crystal; symmetry; case; theory; result
Bi2Ba4Te; I-42d, #122; temperature: 600, bands: hse06, carriers: electrons, doping: 19; AMSET without the carriers' screening of phonons (r2SCAN's bands fitted to HSE06's, with spin-orbit coupling); "AMSET thermopower at n = 10¹⁹ cm⁻³ and T = 600 K -405 μV K⁻¹; (S²σ)_max (n-type, T = 600 K, AMSET) 3.7 μW/(cm K²); n-type PF_max at 600 K (AMSET, best axis) 4.7 μW/(cm K²); n-type power factor anisotropy at 600 K (AMSET, best-axis peak over worst-axis value at the same doping) 1.5; zT_max (n-type, 600 K, assumed κ_lat) 0.20"
Ta3Ti2Mg4N9; C2/m, #12; -; r2SCAN meta-GGA; V/N 10.1 Å³/atom
As2Se3 (arsenic selenide); P21, #4; -; r2SCAN+rVV10; magnetic moment 0.00 μB per atom
Al2MgGeN4; Pmn21, #31; -; r2SCAN meta-GGA; r2SCAN-calculated ε_inf 4.41